Calculated properties

## SrCoRuO5 (C2/c)
r2SCAN+U and HSE06 results
total (electronic + ionic) dielectric constant: 37

## Cs3Y2I9 (P63/mmc)
r2SCAN and r2SCAN+rVV10 results
remark: has imaginary modes
total (electronic + ionic) dielectric constant: 8

## Ba3SiS5 (Pnma)
r2SCAN and r2SCAN+rVV10 results
total (electronic + ionic) dielectric constant: 12

## lutetium pyrosilicate (P21/c)
r2SCAN meta-GGA results
total (electronic + ionic) dielectric constant: 9

## CrO6Sr2Ta (I4/m)
r2SCAN+U and HSE06 results
total (electronic + ionic) dielectric constant: 21

## ZnCl2 (I-42d)
r2SCAN and r2SCAN+rVV10 results
total (electronic + ionic) dielectric constant: 5

## M'-type gadolinium tantalate
DFT (PBEsol) results
total (electronic + ionic) dielectric constant: 17

## Ca4O20Si4SnTi3 (P-1)
r2SCAN meta-GGA results
total (electronic + ionic) dielectric constant: 20

## double perovskite LiBa2ReO6 (Fm-3m)
r2SCAN meta-GGA results
total (electronic + ionic) dielectric constant: 25

## iron orthoniobate (C2/m)
r2SCAN+U and HSE06 results
total (electronic + ionic) dielectric constant: 19

## silver(I) oxalate (P21/c)
r2SCAN meta-GGA results
total (electronic + ionic) dielectric constant: 8

## MgBeO2 (Pna21)
r2SCAN meta-GGA results
total (electronic + ionic) dielectric constant: 7

## AuKNa2O2 (Pnnm)
r2SCAN meta-GGA results
total (electronic + ionic) dielectric constant: 9

## lanthanum zirconate (C2/m)
r2SCAN meta-GGA results
total (electronic + ionic) dielectric constant: 12
measured: La2Zr2O7 (Fd-3m): static permittivity = 25 (ceramic)

## InN7P4 (Pmn21)
r2SCAN meta-GGA results
total (electronic + ionic) dielectric constant: 16

## KBi2CuS4 (Cmc21)
r2SCAN meta-GGA results
total (electronic + ionic) dielectric constant: 94

## Cd4TeSe3 (Pmm2)
r2SCAN and r2SCAN+rVV10 results
total (electronic + ionic) dielectric constant: 10

## α-tantalum oxyphosphate
r2SCAN meta-GGA results
total (electronic + ionic) dielectric constant: 12

## BaIn2O4 (P21/m)
r2SCAN meta-GGA results
total (electronic + ionic) dielectric constant: 12

## CsCuO2 (Cmcm)
r2SCAN meta-GGA results
total (electronic + ionic) dielectric constant: 7

## strontium amide (I41/amd)
r2SCAN meta-GGA results
remark: has imaginary modes
total (electronic + ionic) dielectric constant: 7

## BaCu2F8 (C2)
r2SCAN meta-GGA results
total (electronic + ionic) dielectric constant: 7

## BaFeN2 (Cmce)
r2SCAN and HSE06 results
total (electronic + ionic) dielectric constant: 21

## Ag2BaO2 (I41/amd)
r2SCAN meta-GGA results
total (electronic + ionic) dielectric constant: 17

## KH2PO3S (Cm)
r2SCAN meta-GGA results
total (electronic + ionic) dielectric constant: 6

## strontium indium sulfide (Cccm)
r2SCAN and r2SCAN+rVV10 results
total (electronic + ionic) dielectric constant: 10

## mcbirneyite (copper(II) orthovanadate)
r2SCAN and HSE06 results
total (electronic + ionic) dielectric constant: 9

## Cu2F8Ti (C2/m)
r2SCAN and HSE06 results
total (electronic + ionic) dielectric constant: 8

## CuSb2F12 (P-1)
r2SCAN+rVV10 and HSE06 results
total (electronic + ionic) dielectric constant: 5

## MnO8Pd3 (R-3m)
r2SCAN and HSE06 results
total (electronic + ionic) dielectric constant: 12

## mercury oxide (P3221)
r2SCAN and r2SCAN+rVV10 results
total (electronic + ionic) dielectric constant: 11
measured: HgO (Pnma): static permittivity = 12.6 (298 K, red form, at 100 kHz)

## Cr2Ni3O8 (C2221)
PBEsol+U results
total (electronic + ionic) dielectric constant: 14